Computed values

| crystal | symmetry | theory | result |
|---|---|---|---|
| K2SrCdBi2 | Pmc21 | r2SCAN+rVV10 | shear modulus 15 GPa; Young's modulus 36 GPa |
| Sc2CoNi3Si4 | P-4m2 | r²SCAN | bulk modulus 154 GPa |